Computed values

Formula  Symmetry  Method  Volume per atom [A^3/atom]
GeIrPtSi  Pm, No. 6  SevenNet-0 (machine-learned potential)  15.8
MoRu$_2$Ti$_3$  P4/mmm, No. 123  GAM  15.0